First-principles data

With transition-state theory on optB88-vdW//r²SCAN+rVV10, we obtain for MoO2Cl2 adsorbed on a full inhibitor layer of butanethiol (bound by BuSH → C4H9S* + ½ H2; 5.7 per nm²), less one molecule per cell, on Ru (0001), bare (1.57 nm² cell) (remark: not checked against measurements; it binds more strongly between the inhibitors; the adsorbed precursor is ionized, so this holds only at about one per cell; with estimated vibrations) an Arrhenius activation energy for molecular desorption (400 °C) of 0.91 eV, a log10 of the rate coefficient for molecular desorption in s⁻¹ at 250 °C of 7.6, a log10 of the rate coefficient for molecular desorption in s⁻¹ at 400 °C of 9.6 and a log10 of the rate coefficient for molecular desorption in s⁻¹ at 550 °C of 10.8.

Calculations on p-toluidine adsorbed on methylated amorphous SiO2 with 2.8 × 10¹⁴ Si-CH3/cm² and 1.4 × 10¹⁴ OH/cm² (SiOCH model) (1.45 nm² cell) with transition-state theory on rev-vdW-DF2//r²SCAN+rVV10 (remark: not checked against measurements; one patch of a glass that a learned potential made; the slab may have a lower form) yield an Arrhenius activation energy for molecular desorption (250 °C) of 0.89 eV, a log10 of the rate coefficient for molecular desorption in s⁻¹ at 150 °C of 7.7, a log10 of the rate coefficient for molecular desorption in s⁻¹ at 250 °C of 9.8, a log10 of the rate coefficient for molecular desorption in s⁻¹ at 350 °C of 11.1 and a log10 of the rate coefficient for molecular desorption in s⁻¹ at 450 °C of 12.1.

With transition-state theory on optB88-vdW//r²SCAN+rVV10, we obtain for MoO2Cl2 adsorbed on a full inhibitor layer of butylphosphonic acid (bound by BuPO3H2 → PC4H10O3* + ½ H2; 5.6 per nm²), less one molecule per cell, on TiN(100) (clean surface) (1.78 nm² cell) (remark: not checked against measurements; the adsorbed precursor is ionized, so this holds only at about one per cell; with estimated vibrations) an Arrhenius activation energy for molecular desorption (400 °C) of 0.72 eV, a log10 of the rate coefficient for molecular desorption in s⁻¹ at 250 °C of 9.4, a log10 of the rate coefficient for molecular desorption in s⁻¹ at 400 °C of 11.0 and a log10 of the rate coefficient for molecular desorption in s⁻¹ at 550 °C of 12.0.

Calculations on 1,2,4-triazole adsorbed on a-Si3N4 surface bearing 4.3 NH2 groups and 4.3 NH groups per nm² (1.16 nm² cell) with transition-state theory on HSE06-D3(BJ)//r²SCAN+rVV10 (remark: not checked against measurements; one patch of a glass that a learned potential made; the slab has a lower form) yield an Arrhenius activation energy for molecular desorption (250 °C) of 1.02 eV, a log10 of the rate coefficient for molecular desorption in s⁻¹ at 150 °C of 5.0, a log10 of the rate coefficient for molecular desorption in s⁻¹ at 250 °C of 7.3, a log10 of the rate coefficient for molecular desorption in s⁻¹ at 350 °C of 8.9 and a log10 of the rate coefficient for molecular desorption in s⁻¹ at 450 °C of 10.0.